Calculated properties

r²SCAN with independent particles and HSE06's gap gives MgO3Zn2 (space group Cmc21) (gap: HSE06, wavelength: 589, thickness: 500) a spread of the onset of absorption between polarisations of 0.03 eV, an absorption coefficient at 589 nm of 0.00 per μm, a limiting solar efficiency of a film 500 nm thick of 1.5 %, an electronic permittivity by independent particles of 3.30 and a Abbe number of 22.6. r²SCAN with independent particles and HSE06's gap gives LiCuP2N4 (space group I-4) (gap: HSE06, wavelength: 589, thickness: 500) a spread of the onset of absorption between polarisations of 0.09 eV, an absorption coefficient at 589 nm of 0.00 per μm, a limiting solar efficiency of a film 500 nm thick of 0.0 %, an electronic permittivity by independent particles of 4.58 and a Abbe number of 35.1. r²SCAN+rVV10 with independent particles and HSE06's gap gives Au2SiS3 (space group P-1) (gap: HSE06, wavelength: 589, thickness: 500) a spread of the onset of absorption between polarisations of 0.25 eV, an absorption coefficient at 589 nm of 0.00 per μm, a limiting solar efficiency of a film 500 nm thick of 1.6 %, an electronic permittivity by independent particles of 5.52 and a Abbe number of 14.6. r²SCAN with independent particles and HSE06's gap predicts that O5TiTl2 (space group Pnma) (gap: HSE06, wavelength: 589, thickness: 500) has a spread of the onset of absorption between polarisations of 0.52 eV, an absorption coefficient at 589 nm of 0.08 per μm, a limiting solar efficiency of a film 500 nm thick of 13.3 % and an electronic permittivity by independent particles of 5.67.